Relaxed structures from a DFT study of these cases:
- N on O's site with added H near the interface of amorphous HfO2 on amorphous InGaZn4O7
- N on O's site near the interface of amorphous HfO2 on amorphous InGaZn4O7

They can include metastable forms and reference structures, such as a clean host or a free molecule. Learned potentials proposed many of the starting structures, and made any amorphous part.

A periodic cell (Ga11HHf40In11NO156Zn44, charge +6), relaxed in r2SCAN:
264
Lattice="11 0 0 0 11 0 0 0 26.5684" pbc="T T T"
O 4.426 8.645 0.128
O 10.932 7.201 0.596
O 2.954 6.55 0.662
In 1.597 2.609 0.783
O 6.79 9.047 0.946
O 9.748 9.592 0.906
Zn 7.33 7.18 1.144
Zn 0.202 10.882 1.053
O 6.183 5.602 1.281
Zn 2.889 8.437 1.44
O 5.204 0.058 1.529
Zn 5.879 1.89 1.471
O 1.37 4.532 1.481
O 1.901 10.039 1.455
In 8.01 10.607 1.578
O 10.919 1.674 1.954
Zn 4.421 6.005 1.951
Zn 3.354 0.126 2.155
O 7.812 1.547 2.23
Zn 10.185 8.014 2.227
O 2.672 1.935 2.45
Zn 5.577 9.258 2.543
O 5.398 3.341 2.622
O 8.926 4.197 2.621
Ga 9.337 2.433 2.689
Zn 6.957 4.429 2.674
O 8.438 7.291 2.8
O 4.337 7.845 2.832
Zn 1.488 5.181 3.273
O 3.461 5.482 3.643
O 7.118 10.037 3.612
Zn 1 1.893 3.667
O 0.132 6.508 3.685
In 3.754 3.25 3.796
O 10.294 9.168 3.953
O 4.049 10.553 3.983
In 9.097 5.714 4.111
Zn 5.82 0.272 4.416
O 9.962 1.905 4.437
Zn 8.223 8.655 4.378
O 1.742 3.532 4.498
Ga 3.725 7.16 4.476
O 7.137 4.901 4.622
O 2.238 8.349 4.577
Zn 10.16 10.971 4.637
Ga 0.452 7.941 4.803
O 1.31 0.323 5.052
O 5.061 2.054 5.067
Ga 2.768 10.051 5.138
Zn 6.399 3.377 5.444
O 8.275 7.233 5.697
O 10.029 4.934 5.892
O 4.958 7.266 5.872
Zn 9.526 3.038 6.042
Zn 1.024 4.619 6.011
Zn 6.62 6.133 6.098
O 9.069 10.565 6.184
O 6.049 10.827 6.433
O 2.243 6.024 6.479
Ga 1.225 1.323 6.612
O 0.101 7.931 6.605
Zn 4.745 1.301 6.817
O 7.738 2.442 6.776
Zn 5.355 8.974 6.821
Ga 7.725 0.533 6.923
O 5.392 4.456 6.889
O 3.341 9.553 6.859
O 0.367 2.874 6.974
Zn 3.993 5.702 7.164
In 9.452 6.549 7.325
Zn 10.226 9.55 7.34
O 2.905 1.175 7.391
Zn 1.873 7.524 7.664
O 0.543 0.035 7.816
O 7.589 5.547 8.075
Ga 2.621 10.418 8.391
In 6.581 3.638 8.455
O 6.361 8.336 8.453
O 7.749 0.253 8.734
O 5.176 2.013 8.695
O 10.657 5.561 8.744
Zn 0.447 3.797 8.751
O 9.494 8.368 8.766
O 3.707 6.818 8.857
Zn 3.252 2.37 8.988
O 1.7 8.899 9.049
O 2.33 3.969 9.204
Ga 0.335 0.838 9.482
Zn 4.63 8.377 9.534
Zn 5.864 0.443 9.576
O 4.221 10.269 9.574
O 10.403 2.382 9.748
In 6.632 6.438 9.707
In 7.813 9.298 9.754
O 2.142 0.881 9.93
O 5.351 4.739 10.184
Zn 8.463 1.359 10.277
In 0.012 8.838 10.323
In 3.303 5.417 10.352
O 10.193 10.779 10.41
O 7.359 2.993 10.481
Ga 10.219 5.904 10.459
O 8.383 6.088 10.931
O 6.008 8.01 11.02
O 7.053 10.922 11.07
O 0.507 7.005 11.218
Zn 5.554 3.163 11.427
In 3.331 10.853 11.439
O 8.958 8.78 11.508
Zn 8.412 4.211 11.561
O 10.426 4.452 11.613
Zn 10.808 2.561 11.663
O 1.596 9.761 11.954
O 4.26 1.703 12.103
O 2.392 4.536 12.09
O 3.727 6.816 12.09
Zn 2.131 7.947 12.215
Zn 9.392 10.533 12.219
O 9.208 1.487 12.445
Zn 2.576 2.66 12.357
Zn 8.263 7.333 12.561
Ga 5.112 7.882 12.712
Zn 0.727 5.448 12.845
O 4.602 9.782 12.804
Zn 6.497 10.372 12.768
O 0.948 1.738 12.948
O 5.16 3.927 13.33
O 8.311 4.138 13.539
Zn 3.555 5.272 13.488
O 6.529 6.837 13.51
Zn 1.01 10.796 13.686
O 1.558 7.062 13.816
O 6.454 1.08 13.874
Ga 8.868 2.443 13.925
O 10.199 9.8 13.886
Zn 6.582 4.932 14.031
O 9.52 6.693 13.957
O 7.218 9.289 14.205
Zn 10.932 7.987 14.272
O 2.864 2.659 14.42
O 0.155 4.436 14.42
Hf 4.758 2.263 14.573
O 4.514 8.032 14.747
N 7.351 1.563 14.782
Zn 4.062 10.002 14.84
O 2.111 9.701 14.914
Hf 0.979 2.677 15.045
Hf 9.455 5.213 15.248
O 3.146 5.548 15.328
Hf 8.84 9.834 15.348
O 0.631 0.804 15.54
O 6.729 2.516 15.504
Hf 6.565 7.676 15.488
O 9.606 2.832 15.601
Hf 2.573 7.548 15.639
O 4.684 0.607 15.84
O 7.35 5.446 15.776
O 7.766 0.592 15.854
O 0.63 7.757 16.176
O 8.468 8.06 16.177
O 4.648 3.484 16.318
O 10.216 9.825 16.741
O 1.594 3.406 16.809
O 5.976 9.251 16.842
Hf 1.293 10.348 16.897
O 5.548 6.747 17.005
H 4.963 2.946 17.064
O 9.756 5.835 17.132
O 3.027 9.11 17.084
Hf 3.124 4.74 17.178
Hf 8.89 2.116 17.416
Hf 5.818 0.185 17.508
O 2.984 6.683 17.633
Hf 10.229 7.838 17.621
Hf 6.546 5.082 17.677
O 2.021 0.82 18
Hf 4.545 8.168 18.069
O 10.326 0.957 18.221
O 7.421 3.283 18.165
O 10.163 3.458 18.284
O 7.659 0.602 18.435
O 4.748 4.597 18.53
Hf 0.921 2.347 18.584
O 0.562 9.239 18.665
O 4.807 10.108 18.843
O 7.682 6.101 18.881
O 8.816 8.707 18.91
O 5.203 1.714 19.032
O 2.224 4.085 19.167
O 0.147 6.627 19.217
Hf 9.509 5.164 19.306
Hf 9.37 10.617 19.561
O 5.552 7.607 19.78
Hf 7.136 2.177 20.233
Hf 4.127 3.473 20.154
Hf 7.638 7.811 20.329
Hf 1.586 5.657 20.438
Hf 4.368 0.161 20.473
O 0.55 2.103 20.53
O 8.521 3.791 20.481
Hf 1.185 8.964 20.516
O 8.904 1.278 20.604
O 2.654 7.51 20.65
O 2.42 10.507 20.606
O 10.811 4.709 20.896
O 3.323 1.851 21.035
O 8.929 6.524 21.035
O 10.806 10.434 21.011
O 5.877 3.572 21.059
O 8.254 9.681 21.167
O 6.188 0.663 21.272
O 3.389 4.925 21.366
Hf 9.891 2.824 21.654
Hf 4.67 7.49 21.681
O 4.709 9.607 21.764
Hf 1.569 0.932 21.903
O 0.018 7.957 22.016
O 6.675 8.124 22.172
O 1.324 5.856 22.498
O 5.75 5.973 22.515
O 7.826 2.594 22.63
Hf 10.043 6.049 22.684
Hf 6.564 10.18 22.661
O 1.547 3.069 22.824
Hf 9.959 9.902 22.9
O 10.77 1.176 22.973
Hf 6.521 4.171 22.992
O 1.453 9.757 22.959
O 10.187 4.014 23.305
Hf 2.772 4.473 23.347
O 3.586 7.485 23.371
O 8.184 5.547 23.532
Hf 1.545 7.706 23.507
O 8.301 10.915 23.511
O 4.601 3.526 23.587
O 2.575 0.916 23.686
O 8.945 8.216 23.685
O 5.745 0.709 24.123
Hf 7.078 7.212 24.111
Hf 0.391 2.54 24.545
O 6.093 9.029 24.475
Hf 7.74 1.524 24.643
O 10.946 6.802 24.562
Hf 4.138 1.887 24.832
O 10.745 9.796 24.802
O 2.412 5.806 24.859
O 7.143 3.592 24.967
Zn 9.068 4.183 25.043
Hf 1.874 10.497 24.977
O 9.497 2.134 25.205
O 5.591 6.155 25.175
O 2.39 3.094 25.31
O 2.143 8.503 25.287
Hf 3.913 7.213 25.471
Hf 9.847 8.205 25.717
O 3.693 0.085 25.788
O 10.96 4.184 25.794
O 8.146 7.181 25.909
O 0.91 1.011 26.008
Hf 5.574 10.213 26.114
O 7.292 0.406 26.262
Zn 5.897 4.449 26.271
O 5.05 2.669 26.405
Hf 1.079 5.738 26.465

A periodic cell (Ga11HHf40In11NO156Zn44, charge +4), relaxed in r2SCAN:
264
Lattice="11 0 0 0 11 0 0 0 26.5684" pbc="T T T"
O 4.402 8.617 0.124
O 10.909 7.167 0.585
O 2.941 6.501 0.655
In 1.549 2.555 0.819
O 6.759 9.01 0.945
O 9.715 9.555 0.878
Zn 0.178 10.83 1.046
Zn 7.32 7.152 1.151
O 6.171 5.577 1.296
O 5.188 0.025 1.52
Zn 5.88 1.849 1.476
O 1.326 4.497 1.488
Zn 2.872 8.399 1.458
O 1.875 9.997 1.468
In 7.981 10.557 1.596
O 10.886 1.628 1.972
Zn 4.411 5.994 1.964
Zn 3.338 0.087 2.142
O 7.801 1.503 2.247
Zn 10.145 7.973 2.22
O 2.656 1.89 2.457
O 5.373 3.309 2.595
Zn 5.548 9.197 2.565
Ga 9.313 2.4 2.73
O 8.894 4.162 2.671
Zn 6.925 4.401 2.701
O 8.402 7.287 2.813
O 4.276 7.811 2.838
Zn 1.463 5.17 3.262
O 3.442 5.445 3.63
O 7.073 10.005 3.607
Zn 0.987 1.849 3.676
O 0.095 6.484 3.667
In 3.73 3.234 3.776
O 10.28 9.158 3.926
O 4.027 10.537 3.965
In 9.033 5.722 4.141
Zn 5.788 0.258 4.414
O 9.95 1.871 4.471
O 1.713 3.511 4.462
Ga 3.691 7.095 4.535
Zn 8.202 8.691 4.48
O 7.077 4.891 4.64
O 2.209 8.318 4.564
Zn 10.149 10.941 4.676
Ga 0.42 7.923 4.776
O 1.297 0.302 5.039
O 5.027 2.057 5.052
Ga 2.749 10.019 5.114
Zn 6.368 3.364 5.474
O 8.258 7.196 5.714
O 5.051 7.372 5.733
Zn 0.997 4.646 5.946
O 10.008 4.93 5.886
Zn 9.538 3.034 6.072
Zn 6.522 6.132 6.125
O 8.917 10.4 6.088
O 2.304 6.001 6.379
O 6.003 10.848 6.419
Ga 1.205 1.337 6.594
O 0.084 7.888 6.575
O 7.749 2.411 6.75
Zn 4.69 1.333 6.809
Zn 5.374 8.979 6.754
O 3.325 9.504 6.822
Ga 7.7 0.496 6.908
O 0.413 2.933 6.941
O 5.354 4.455 6.923
Zn 10.194 9.515 7.304
O 2.862 1.142 7.391
In 9.45 6.522 7.35
Zn 3.697 5.224 7.466
Zn 1.948 7.558 7.562
O 0.234 0.171 7.676
O 7.598 5.508 8.067
In 6.604 3.614 8.443
O 6.373 8.308 8.395
Ga 2.647 10.424 8.35
O 5.197 2.006 8.619
O 7.726 0.247 8.72
Zn 0.613 3.836 8.719
O 9.458 8.355 8.745
O 10.677 5.531 8.772
O 3.542 6.824 8.846
O 1.561 8.995 8.855
O 2.579 4.06 8.978
Zn 3.301 2.284 9.259
Ga 0.229 0.848 9.386
Zn 4.627 8.315 9.417
Zn 5.806 0.439 9.549
O 4.207 10.213 9.507
In 6.678 6.423 9.704
In 7.788 9.306 9.735
O 2.041 0.745 9.807
O 10.614 2.502 9.781
O 5.322 4.818 10.181
In 0.013 8.858 10.276
Zn 8.342 1.284 10.401
In 3.254 5.506 10.438
O 10.092 10.824 10.364
O 7.364 3.009 10.459
Ga 10.285 5.872 10.509
O 8.417 6.054 10.933
O 5.932 7.993 10.935
O 6.958 10.906 11.049
O 0.548 7.041 11.158
O 4.053 1.838 11.319
In 3.265 10.779 11.346
Zn 5.543 3.206 11.37
O 8.96 8.819 11.489
Zn 8.433 4.173 11.611
Zn 10.807 2.511 11.707
O 10.436 4.44 11.71
O 1.489 9.73 11.814
O 2.327 4.506 12.089
O 3.646 6.861 12.197
Zn 9.473 10.525 12.249
O 9.147 1.485 12.405
Zn 2.616 2.612 12.351
Zn 8.287 7.367 12.508
Zn 1.988 7.961 12.465
Ga 5.075 7.965 12.657
O 4.607 9.852 12.743
Zn 6.485 10.492 12.82
O 0.98 1.661 12.982
Zn 0.631 5.267 13.049
O 5.187 3.901 13.251
Zn 3.58 5.202 13.444
O 6.546 7.019 13.406
O 8.255 4.054 13.574
Zn 1.107 10.637 13.679
O 6.236 1.223 13.822
Zn 6.548 5.098 13.852
O 9.502 6.678 13.885
O 1.306 6.863 13.938
Ga 8.805 2.317 14.004
O 10.213 9.895 13.974
O 2.947 2.642 14.338
O 2.344 9.257 14.322
O 7.278 9.521 14.274
Zn 10.786 8.026 14.408
O 10.904 4.098 14.581
N 7.091 1.755 14.793
Hf 4.826 2.424 14.827
O 4.606 8.06 14.807
Zn 4.048 10.042 14.923
Hf 1.011 2.415 15.049
Hf 9.335 5.265 15.24
O 3.163 5.558 15.253
O 9.839 1.691 15.441
Hf 8.848 10.195 15.43
O 1.267 0.494 15.537
Hf 2.577 7.554 15.528
Hf 6.616 7.808 15.478
H 7.47 3.32 15.645
O 7.278 5.8 15.564
O 4.63 0.69 15.935
O 7.398 0.847 15.973
O 8.572 8.292 16.104
O 8.185 3.683 16.204
O 5.084 3.811 16.198
O 0.689 8.081 16.245
O 1.788 3.279 16.736
O 3.025 9.2 16.949
O 5.97 9.312 16.879
O 10.162 10.02 16.89
O 9.758 5.973 17.05
Hf 3.301 4.719 17.078
O 5.681 6.784 17.079
Hf 1.315 10.345 17.178
Hf 8.866 2.056 17.44
Hf 6.591 4.928 17.482
O 3.05 6.687 17.538
Hf 5.809 0.239 17.564
Hf 10.177 7.924 17.582
Hf 4.571 8.158 18.029
O 2.057 0.842 18.214
O 10.177 3.52 18.168
O 10.419 1.031 18.306
O 7.747 0.462 18.415
O 7.343 3.092 18.385
O 4.818 4.604 18.52
Hf 0.953 2.434 18.587
O 7.684 5.982 18.812
O 0.433 9.292 18.845
O 8.766 8.683 18.894
O 4.753 10.097 18.868
O 5.208 1.669 19.133
O 2.267 4.132 19.107
O 0.142 6.613 19.163
Hf 9.51 5.172 19.267
Hf 9.434 10.583 19.533
O 5.535 7.609 19.773
Hf 4.172 3.472 20.098
Hf 7.159 2.184 20.31
Hf 7.62 7.772 20.29
Hf 1.591 5.686 20.357
Hf 4.373 0.164 20.498
O 8.562 3.805 20.517
O 8.938 1.262 20.599
O 0.591 2.195 20.552
O 2.649 7.528 20.607
O 2.427 10.54 20.646
Hf 1.201 8.998 20.668
O 10.832 4.73 20.877
O 8.926 6.512 21.002
O 3.339 1.883 21.058
O 5.865 3.572 21.104
O 10.833 10.499 21.087
O 8.332 9.625 21.185
O 6.205 0.604 21.304
O 3.417 4.961 21.304
Hf 9.907 2.815 21.648
Hf 4.657 7.486 21.67
O 4.684 9.579 21.802
Hf 1.583 0.987 21.889
O 10.967 7.97 22.059
O 6.671 8.106 22.145
O 1.326 5.884 22.443
O 5.739 5.972 22.545
O 7.802 2.58 22.629
Hf 10.052 6.001 22.629
Hf 6.544 10.144 22.684
O 1.62 3.112 22.893
O 1.564 9.669 22.936
Hf 9.889 9.902 22.88
O 10.796 1.208 22.986
Hf 6.514 4.168 23.009
O 10.21 4 23.295
Hf 2.826 4.557 23.261
O 3.551 7.385 23.361
O 8.189 5.535 23.501
Hf 1.504 7.674 23.546
O 8.273 10.929 23.515
O 4.595 3.53 23.628
O 2.536 0.915 23.7
O 8.869 8.25 23.724
O 5.719 0.669 24.15
Hf 7.06 7.184 24.1
O 10.894 6.753 24.547
O 6.048 8.981 24.477
Hf 0.414 2.52 24.565
Hf 7.711 1.52 24.668
O 10.769 9.723 24.746
Hf 4.098 1.888 24.856
O 2.379 5.757 24.855
O 7.157 3.595 24.977
Zn 9.076 4.173 25.023
Hf 1.865 10.462 24.96
O 9.488 2.112 25.181
O 5.575 6.12 25.186
O 2.137 8.464 25.308
O 2.374 3.002 25.448
Hf 3.895 7.176 25.477
Hf 9.814 8.172 25.701
O 3.666 0.061 25.791
O 10.934 4.153 25.803
O 8.126 7.123 25.909
O 0.859 0.935 26.002
Hf 5.55 10.191 26.114
O 7.287 0.368 26.27
Zn 5.899 4.428 26.287
O 5.101 2.625 26.391
Hf 1.059 5.696 26.472

A periodic cell (Ga11HHf40In11NO156Zn44, charge +4), relaxed in r2SCAN:
264
Lattice="11 0 0 0 11 0 0 0 26.5684" pbc="T T T"
O 4.397 8.635 0.117
O 10.913 7.167 0.572
O 2.937 6.52 0.652
In 1.535 2.56 0.824
O 6.76 9.016 0.94
O 9.728 9.548 0.874
Zn 0.194 10.825 1.026
Zn 7.301 7.15 1.118
O 6.16 5.569 1.299
Zn 2.867 8.414 1.439
O 5.193 0.042 1.489
Zn 5.889 1.865 1.461
O 1.329 4.509 1.496
O 1.862 9.998 1.562
In 7.994 10.566 1.558
O 10.888 1.626 1.966
Zn 4.399 6.007 1.952
Zn 3.349 0.116 2.107
O 7.803 1.505 2.226
Zn 10.165 7.968 2.207
O 2.641 1.898 2.476
Zn 5.536 9.245 2.536
O 5.392 3.28 2.647
Ga 9.313 2.405 2.702
O 8.89 4.167 2.658
Zn 6.917 4.411 2.707
O 8.415 7.251 2.783
O 4.292 7.827 2.826
Zn 1.472 5.185 3.271
O 3.449 5.46 3.642
O 7.105 10.016 3.604
Zn 0.974 1.857 3.695
O 0.098 6.499 3.686
In 3.727 3.232 3.794
O 10.255 9.159 3.945
O 4.074 10.543 3.922
In 9.051 5.695 4.141
Zn 8.164 8.59 4.337
Zn 5.824 0.275 4.421
O 9.945 1.886 4.444
O 1.709 3.516 4.478
Ga 3.723 7.128 4.51
O 2.217 8.327 4.583
Zn 10.138 10.948 4.647
O 7.086 4.883 4.652
Ga 0.421 7.94 4.797
O 1.318 0.317 5.112
O 5.007 2.039 5.096
Ga 2.775 10.041 5.053
Zn 6.345 3.364 5.485
O 8.257 7.211 5.69
O 5.064 7.372 5.735
O 9.998 4.924 5.909
Zn 0.971 4.603 5.967
Zn 9.524 3.021 6.062
Zn 6.526 6.12 6.135
O 9.212 10.68 6.308
O 2.253 5.957 6.417
O 6.122 10.865 6.418
O 0.08 7.915 6.598
Ga 1.24 1.325 6.678
Zn 5.44 8.987 6.74
O 3.454 9.634 6.739
Zn 4.731 1.258 6.845
O 7.736 2.469 6.788
O 5.349 4.436 6.941
Ga 7.777 0.568 6.972
O 0.37 2.876 6.977
In 9.428 6.563 7.348
Zn 10.321 9.569 7.417
O 2.905 1.177 7.498
Zn 3.708 5.242 7.456
Zn 1.825 7.359 7.681
O 0.661 0.076 7.983
O 7.562 5.561 8.059
Ga 2.604 10.303 8.239
O 6.356 8.377 8.418
In 6.6 3.629 8.477
O 5.185 2.013 8.699
O 7.747 0.285 8.772
Zn 0.54 3.845 8.754
O 10.697 5.597 8.758
O 3.611 6.797 8.849
O 9.498 8.39 8.774
O 2.519 4.145 8.923
O 1.651 8.845 8.907
Zn 3.28 2.405 9.061
Zn 4.586 8.363 9.433
Zn 5.8 0.4 9.526
O 4.092 10.272 9.504
Ga 0.447 0.938 9.655
In 6.62 6.428 9.715
In 7.808 9.308 9.74
O 10.555 2.506 9.806
O 5.302 4.758 10.195
O 2.174 1.292 10.32
In 0.055 8.879 10.328
Zn 8.31 1.299 10.461
O 7.348 3.027 10.473
In 3.254 5.505 10.452
Ga 10.264 5.918 10.5
O 10.235 10.847 10.454
O 8.398 6.101 10.901
O 5.857 7.952 10.93
O 6.908 10.858 11.023
O 0.528 7.055 11.194
Zn 5.546 3.182 11.436
In 3.379 10.813 11.448
O 8.944 8.865 11.509
Zn 8.399 4.229 11.607
O 10.409 4.477 11.681
Zn 10.651 2.547 11.789
O 1.583 9.741 11.768
O 2.293 4.438 12.019
Zn 2.427 2.512 12.148
O 4.264 1.703 12.153
O 3.615 6.785 12.222
Zn 9.484 10.573 12.29
O 9.03 1.504 12.456
Zn 8.326 7.38 12.537
Zn 2.017 7.966 12.497
Ga 5.055 7.864 12.68
O 4.659 9.744 12.762
Zn 6.552 10.334 12.785
O 0.851 1.611 12.99
Zn 0.586 5.272 13.042
O 5.215 3.955 13.297
O 6.573 7.013 13.401
O 8.248 4.09 13.536
Zn 3.48 5.047 13.462
O 6.339 1.068 13.72
Zn 1.111 10.623 13.652
Zn 6.585 5.098 13.904
O 9.508 6.645 13.894
O 1.312 6.823 13.948
O 10.242 9.872 13.971
Ga 8.655 2.377 14.097
O 2.83 2.742 14.284
O 2.349 9.214 14.273
O 7.354 9.478 14.28
Hf 4.742 2.19 14.391
Zn 10.774 7.988 14.425
O 10.892 4.069 14.558
N 6.966 1.718 14.789
O 4.615 8.006 14.81
Zn 4.069 9.976 14.874
Hf 0.996 2.395 15.016
Hf 9.356 5.214 15.303
O 3.199 5.53 15.267
O 9.762 1.599 15.411
Hf 8.894 10.251 15.426
O 1.29 0.47 15.505
Hf 2.592 7.524 15.512
Hf 6.658 7.822 15.472
O 7.316 5.842 15.571
O 4.608 0.647 15.812
O 7.329 0.828 15.955
O 4.91 3.52 16.123
O 8.598 8.327 16.137
O 8.259 3.736 16.208
O 0.714 8.108 16.233
O 1.708 3.276 16.751
H 5.099 2.935 16.875
O 3.061 9.177 16.903
O 5.972 9.287 16.862
O 10.189 10.047 16.898
Hf 3.212 4.696 17.078
O 9.828 6.008 17.072
O 5.683 6.754 17.064
Hf 1.354 10.32 17.135
Hf 8.81 2.155 17.361
Hf 6.698 4.931 17.409
Hf 5.782 0.209 17.49
O 3.023 6.67 17.545
Hf 10.195 7.96 17.575
Hf 4.575 8.117 18.008
O 2.028 0.827 18.201
O 10.173 3.55 18.196
O 10.352 1.085 18.289
O 7.26 3.096 18.344
O 7.69 0.496 18.419
O 4.814 4.502 18.38
Hf 0.915 2.421 18.575
O 7.703 5.969 18.761
O 0.476 9.298 18.81
O 4.743 10.07 18.835
O 8.788 8.703 18.909
O 5.152 1.66 19.047
O 2.249 4.142 19.105
O 0.159 6.651 19.197
Hf 9.537 5.197 19.255
Hf 9.41 10.637 19.482
O 5.542 7.584 19.761
Hf 4.168 3.479 20.049
Hf 7.145 2.167 20.241
Hf 7.616 7.799 20.286
Hf 4.349 0.162 20.442
Hf 1.59 5.701 20.354
O 8.544 3.795 20.474
O 8.907 1.252 20.619
O 0.564 2.208 20.554
O 2.648 7.542 20.606
Hf 1.182 9.002 20.642
O 2.407 10.551 20.636
O 10.816 4.751 20.887
O 3.326 1.901 21.006
O 8.9 6.518 20.993
O 5.859 3.556 21.067
O 10.8 10.489 21.055
O 8.279 9.641 21.183
O 6.164 0.625 21.271
O 3.442 4.99 21.269
Hf 9.87 2.821 21.637
Hf 4.645 7.483 21.65
O 4.676 9.578 21.761
Hf 1.58 1.01 21.864
O 10.955 7.974 22.051
O 6.653 8.104 22.138
O 1.333 5.897 22.434
O 7.813 2.585 22.632
O 5.728 5.968 22.552
Hf 10.045 6.009 22.613
Hf 6.525 10.156 22.644
Hf 9.865 9.902 22.849
O 1.649 3.139 22.898
O 1.561 9.676 22.915
O 10.805 1.215 22.978
Hf 6.511 4.158 22.978
Hf 2.853 4.59 23.23
O 10.215 4.001 23.289
O 3.546 7.387 23.351
O 8.184 5.53 23.486
Hf 1.497 7.688 23.53
O 8.257 10.926 23.501
O 4.598 3.531 23.619
O 2.546 0.931 23.672
O 8.865 8.237 23.703
O 5.709 0.676 24.149
Hf 7.049 7.183 24.078
O 10.899 6.752 24.538
O 6.037 8.985 24.457
Hf 7.713 1.525 24.645
Hf 0.415 2.536 24.55
O 10.757 9.719 24.716
Hf 4.087 1.9 24.853
O 2.391 5.753 24.854
Hf 1.853 10.476 24.912
O 7.144 3.598 24.96
Zn 9.068 4.176 25.004
O 9.486 2.119 25.17
O 5.57 6.14 25.196
O 2.132 8.484 25.294
O 2.362 2.99 25.47
Hf 3.89 7.193 25.465
Hf 9.815 8.167 25.677
O 3.649 0.065 25.778
O 10.927 4.155 25.806
O 8.124 7.125 25.893
O 0.853 0.924 25.99
Hf 5.544 10.204 26.079
O 7.287 0.369 26.25
Zn 5.892 4.439 26.264
O 5.085 2.643 26.397
Hf 1.062 5.693 26.462
